First-principles data

1. NaHg2LaP2 (#164): DFT-PBEsol density of electronic states g(E) within roughly 0.2 eV on either side of the Fermi level 0.277 states/eV per atom
2. Zr3AlN (Cmcm), +3% uniaxial strain along [001]: DFT-r2SCAN density of electronic states g(E) within roughly 0.2 eV on either side of the Fermi level 0.507 states/eV per atom, elastic strain energy 9.951 meV per atom, uniaxial stress (tension positive) 5.933 GPa
3. Ag2CuIn2 (#12), biaxially strained by +1.5% in the (010) plane: OFR2 density of electronic states g(E) within roughly 0.2 eV on either side of the Fermi level 0.304 states/eV per atom
4. Hf2Ir2Co2GaAl (P-4m2): DFT-PBEsol density of electronic states g(E) within roughly 0.2 eV on either side of the Fermi level 0.383 states/eV per atom, spin polarisation near the Fermi level 48.93 %, highest spin magnetic moment among all atomic sites 0.903 μ_B, magnetocrystalline anisotropy energy (positive for an easy axis) -0.021 meV per atom, E_MCA/V (easy axis positive) -0.231 MJ/m³, orbital moment m_orb of the most strongly magnetic element 0.021 μ_B
5. Au2In2Sb (#156), pressure: 2 GPa: DFT-PBEsol density of electronic states g(E) within roughly 0.2 eV on either side of the Fermi level 0.393 states/eV per atom
6. Ti4AlC2Se (#187): DFT (LDA) density of electronic states g(E) within roughly 0.2 eV on either side of the Fermi level 0.259 states/eV per atom
7. TiCo2Al (P4/mmm): LAK density of electronic states g(E) within roughly 0.2 eV on either side of the Fermi level 0.752 states/eV per atom, avg. Fermi velocity vF 2.634 10⁵ m/s
8. PuGa2 (#191), biaxially strained by +1.5% in the (11-20) plane: DFT-r2SCAN density of electronic states g(E) within roughly 0.2 eV on either side of the Fermi level 0.983 states/eV per atom, avg. Fermi velocity vF 2.377 10⁵ m/s, spin polarisation near the Fermi level 47.57 %, highest spin magnetic moment among all atomic sites 5.335 μ_B, elastic strain energy 3.207 meV per atom, average of the two in-plane principal stresses (tension taken as positive) 1.942 GPa
9. Y2Li2In (P4/mbm), on the lattice of Y2Cu2In: DFT-PBEsol density of electronic states g(E) within roughly 0.2 eV on either side of the Fermi level 1.234 states/eV per atom
10. ZrNb2WC4 (#12): DFT (LDA) density of electronic states g(E) within roughly 0.2 eV on either side of the Fermi level 0.396 states/eV per atom
11. TaZn2 (#227): vdW-DF-cx density of electronic states g(E) within roughly 0.2 eV on either side of the Fermi level 0.393 states/eV per atom
12. Ti2PtCuAl2 (P-6m2): optB86b-vdW density of electronic states g(E) within roughly 0.2 eV on either side of the Fermi level 0.872 states/eV per atom
13. Ta2ZrTiSi4 (Pm): DFT-r2SCAN density of electronic states g(E) within roughly 0.2 eV on either side of the Fermi level 0.448 states/eV per atom
14. Hg2ZnTe3 (#164): WC density of electronic states g(E) within roughly 0.2 eV on either side of the Fermi level 0.523 states/eV per atom
15. Si4CSn3 (#25), biaxially strained by -1% in the (001) plane: DFT-HSE06 density of electronic states g(E) within roughly 0.2 eV on either side of the Fermi level 0.053 states/eV per atom
16. CdZn2STe2 (#21), biaxially strained by -1% in the (001) plane: DFT-PBEsol density of electronic states g(E) within roughly 0.2 eV on either side of the Fermi level 0.018 states/eV per atom, elastic strain energy 1.242 meV per atom, average of the two in-plane principal stresses (tension taken as positive) -0.842 GPa
17. Hf2Mn (#12), cell parameters taken from Hf2Mo: DFT-r2SCAN density of electronic states g(E) within roughly 0.2 eV on either side of the Fermi level 0.879 states/eV per atom, spin polarisation near the Fermi level 11.53 %, highest spin magnetic moment among all atomic sites 3.745 μ_B
18. PrRhSi (#129): HISS density of electronic states g(E) within roughly 0.2 eV on either side of the Fermi level 0.402 states/eV per atom, spin polarisation near the Fermi level 63.55 %, highest spin magnetic moment among all atomic sites 2.095 μ_B
19. MoPt2Cu (#139): DFT (LDA) density of electronic states g(E) within roughly 0.2 eV on either side of the Fermi level 0.825 states/eV per atom, avg. Fermi velocity vF 3.023 10⁵ m/s
20. Mg5Zn (Amm2), +3% biaxial strain in the (100) plane, other dimensions held: DFT-HSE06 density of electronic states g(E) within roughly 0.2 eV on either side of the Fermi level 0.333 states/eV per atom, elastic strain energy 11.03 meV per atom, average of the two in-plane principal stresses (tension taken as positive) 2.519 GPa
21. MgCoFe2B (#123): vdW-DF density of electronic states g(E) within roughly 0.2 eV on either side of the Fermi level 0.868 states/eV per atom, spin polarisation near the Fermi level -78.54 %, highest spin magnetic moment among all atomic sites 1.886 μ_B
22. MnRh3Al2 (#123): DFT-PBEsol (remark: not the ground state) density of electronic states g(E) within roughly 0.2 eV on either side of the Fermi level 0.365 states/eV per atom, spin polarisation near the Fermi level 54.00 %, highest spin magnetic moment among all atomic sites 3.642 μ_B, orbital moment m_orb of the most strongly magnetic element 0.014 μ_B
23. Pd4Ge (#125), cell parameters taken from Au4Ge: DFT-r2SCAN (remark: doubtful) density of electronic states g(E) within roughly 0.2 eV on either side of the Fermi level 0.453 states/eV per atom
24. BaAu4Bi4 (#87): DFT-PBEsol (remark: doubtful) density of electronic states g(E) within roughly 0.2 eV on either side of the Fermi level 0.372 states/eV per atom